Crystal; Case; Functional; Remark; Result
indium phosphide; P antisite on the In site (PIn), charge 0, C3v symmetry, local vibrational mode: the 2nd highest of 6, mostly of atoms other than the defect's P, 2-fold degenerate, in a phonon gap; r2SCAN; its lab check passed, but had no case like this; "ω_harm 279 1/cm; harmonic mode frequency ω (64-site supercell, Brillouin zone sampled at one point) 279 1/cm"
hydroxylated α-cristobalite SiO2(101) (single silanols, 4.9 OH/nm²); "band of the Si-O stretch of OH bonded to Hf and Si (mixed with the torsion of OH bonded to Si; 2 modes per cell) at the reacting site before the step Hf-O-H* + SiH3(NiPr2) → Hf-O-SiH3* + HNiPr2 (earlier: HfCl4 binds at O-H and loses Cl as HCl, then H2O replaces the grafted group's Cl with OH, releasing HCl (three times)), 1.6 nm² cell"; rev-vdW-DF2; such values missed their lab check in r2SCAN+rVV10; ω_harm (intensity-weighted mean) 821 1/cm
Ru(0001) with 0.25 ML of O in hcp hollows, (2×2); "band of the wag of CH2 bonded to C and Ru (mixed with the bend of CH bonded to two C and Pt; one mode per cell) at the reacting site after the step Pt(MeCp)Me3 → C9H15Pt* + H* (Pt(MeCp)Me3 dissociates at a C-H bond of the ring's methyl), 1.0 nm² cell"; PBEsol; "such values missed their lab check in r2SCAN+rVV10; the product may have lower forms"; harmonic vibrational wavenumber ν̃ 1036 1/cm
Si(110) covered with hydrogen except at the reacting site; band of the P-H stretch of PH2 bonded to Ge (2 modes per cell) at the reacting site after the step PH3(g) → PH2* + H* (at two bonded surface atoms (bare Ge and bare Ge)), 1.3 nm² cell; r2SCAN+rVV10; the product may have lower forms; "ω_harm (intensity-weighted mean) 2382 1/cm; band position with Morse anharmonic correction 2291 1/cm; harmonic wavenumber after deuteration (H → D) 1709 1/cm"